At the RPBE//rev-vdW-DF2 level, MoO2(acac)2* → MoO(acac)2* + O* on Mo(110), Zn precoverage 14.3 nm⁻² (1.75 nm² cell, acac: acetylacetonate) (remark: it binds differently on the clean surface) shows a change in transition-state energy from the clean surface, with both energies relative to the gas of 4.54 eV. According to HSE, a Rh substitutional on Si in beta-silicon nitride (charge -2, spin 3/2, about Cs symmetry, nucleus: N with 2 Si at 1.64 to 1.65 Å and 1 Rh at 2.00 Å, 2.0 Å from the atom with the most spin) has an a_iso(¹⁴N) of 7.33 MHz, a ¹⁴N anisotropic hyperfine constant b (A∥ = a + 2b) of -1.34 MHz, a CQ(¹⁴N) of -1.25 MHz, a quadrupole asymmetry parameter of 0.59, a Voronoi spin population of the atom of 0.182 electrons and a Ns↑ − Ns↓ in the atom's PAW sphere of 0.008 electrons. At the r2SCAN on HSE06 geometries level, an O substitutional on C neighboring a Ti substitutional on Si in 4H-silicon carbide (4H polytype, charge +1, spin 1/2, on the hexagonal site of C and the quasi-cubic site of Si, about Cs symmetry, nucleus: Si with 4 C at 1.83 to 1.91 Å, 3.11 Å from the atom with the most spin, mean of 2 alike) (remark: the isotropic part lacks core polarization) shows a ²⁹Si a_iso of -28.9 MHz and an anisotropic ²⁹Si hyperfine constant b (A∥ = a + 2b) of -1.27 MHz. According to r2SCAN+rVV10//rev-vdW-DF2, the reaction NH3* → NH2* + H* on Rh(211) precovered with 1.7 (EtCp) per nm² (1.78 nm² cell) (remark: not checked against measurements; the slab's lower magnetic state isn't used) has a reaction energy E_rxn, non-interacting separate adsorbates of -0.51 eV. According to RPBE on rescaled r2SCAN geometries, an isolated 1.13 nm thick (10-10) slab of vanadium disilicide (P6222) (17-layer slab, Si-terminated on both sides, outermost Si–Si interlayer spacing 0.64 Å before relaxation) (remark: functionals differ widely on its moments) has a largest local magnetic moment on any atom of 0.20 Bohr magnetons, a min. on-site moment μ_min (negative if antiparallel to μ_max) of -0.01 Bohr magnetons and a net magnetic moment per 26-atom cell (sum of atomic moments) of 1.16 Bohr magnetons. According to r2SCAN+rVV10 on rev-vdW-DF2 geometries, an ordered monolayer of the carboxylic acid C12H24O3 (R-COOH → RCOO* + ½ H2, R = 11-hydroxyundecyl) on bare Ir(111) substrate (remark: not checked against measurements; a thicker slab probably binds a little more strongly; a small difference, which magnifies errors) has a reaction energy ΔEr per molecule inserted into the monolayer (from 3.93 to 4.49 molecules/nm², negative if downhill) of -2.1 eV and a reaction energy ΔEr per molecule inserted into the monolayer (from 4.49 to 5.24 molecules/nm², negative if downhill) of -1.3 eV. At the r2SCAN+rVV10//rev-vdW-DF2 level, adsorbed W(CH3)6 on tetragonal WSi2(112) (Si termination, 18.5 W/nm² preadsorbed) (in-plane cell area 1.24 nm²) (remark: the same calculation in rev-vdW-DF2 missed its lab check on clean surfaces; an adsorbed state may be short-lived; it may split as it lands; the layer is metastable; it binds differently on the clean surface) shows a change in adsorption energy relative to the clean surface (positive = weaker binding) of -4.30 eV. At the HSE level, interstitial Ag in cubic Sc2O3 (Ia-3) (in the lowest form on its migration path) (remark: a rival form or path lies close; not checked against measurements) shows a trace of the relaxation volume tensor for q = +1, EF at the VBM of 14.4 Å³ and a defect relaxation volume in charge state +1 at EF = E_CBM of 15.7 Å³. At the HSE level, an Al substitutional on Zr neighboring a F substitutional on O in ordered Hf0.5Zr0.5O2 (Pc) (ordered alloy, lowest-energy configuration for each charge state) (remark: the supercell may bias an open shell's anisotropy; not checked against measurements) shows a gradient of formation energy against tensile biaxial strain, (001) plane, charge -1, p-type limit (EF at VBM) of 17 meV/% and a formation energy change per unit tensile strain under [100] uniaxial stress, q = -1, EF at the valence band maximum of 7 meV/%. According to HSE06 on r2SCAN geometries, a Ga atom (bonded to 5 O at 1.87 to 1.99 Å) in Ga2O3 with an amorphous structure (undefected host, quenched structure no. 5) (remark: such values missed their lab check; a learned potential made the glass) has a C_Q(⁷¹Ga) of -8.0 MHz. According to a mean-field microkinetic model on optB88-vdW//rev-vdW-DF2 (worse than guessing on published processes), thermal ALD of Ru on Ru(10-11) from Ru(C2H5)Cp(CO)2, then HCOOH (doses: 10 Pa for 2 s then 100 Pa for 10 s, with 5 s purges) (remark: this model missed its lab check; the model has no sink for the precursor's carbon, so any that stays limits growth) has a lower limit of the ALD temperature window (scanned from 50 to 400 °C) of 375 °C. At the r2SCAN on HSE06 geometries level, a substitutional Au impurity neighboring a substitutional Ge impurity in silicon-I (charge 0, spin 3/2, about C3v symmetry, nucleus: Si with 4 Si at 2.36 Å, 5.94 Å from the atom with the most spin, mean of 6 alike) (remark: the ground state is unsure) shows a Voronoi spin population of the atom of 0.035 electrons. According to HSE, Au on Ga's site in Ga3AlP4 (P-43m) (an ordered alloy) (remark: spin-orbit coupling matters here, and is left out; less sure for a partly filled d or f shell) has a transition level ε(0/−) measured from the VBM of 0.68 eV, a transition level ε(0/−) measured down from the CBM of 1.61 eV, a transition level ε(−/2−) measured from the VBM of 1.19 eV and a transition level ε(−/2−) measured down from the CBM of 1.10 eV. According to DD-PBE0 on HSE06 geometries, a Lu substitutional on Hf neighboring a Si substitutional on Hf in monoclinic hafnium oxide (P21/c) (charge 0, spin 1/2, about C1 symmetry, nucleus: Si with 5 O at 1.67 to 1.84 Å, part of the defect, 2.95 Å from the atom with the most spin) (remark: a lower, rearranged state exists) has a Voronoi spin population of the atom of -0.004 electrons. According to DD-r2SCAN, a C substitutional on O in α-alumina (total magnetization (μB): 1 for q = -1, 0 for q = -2, metastable minimum for q = -2) (remark: such values missed their lab check) has a relaxation energy in charge state -1, from the equilibrium geometry of charge state -2 of 1.39 eV, a HR factor, q = -1, starting at the q = -2 geometry of 18, an energy of the effective phonon mode at charge -1, 1D configuration coordinate for the -1/-2 transition of 69 meV, a relaxation energy in charge state -2, from the equilibrium geometry of charge state -1 of 1.37 eV, a HR factor, q = -2, starting at the q = -1 geometry of 18 and an energy of the effective phonon mode at charge -2, 1D configuration coordinate for the -1/-2 transition of 69 meV. According to PBE0-D3(BJ)//ωB97X-D3(BJ), the gas-phase ligand exchange Hf(CH3O)4 + SiH3N(CH3)2 → Hf(N(CH3)2)(CH3O)3 + SiH3OCH3 (remark: not checked against measurements) has a ΔrH(298 K) of 31.7 kJ mol⁻¹.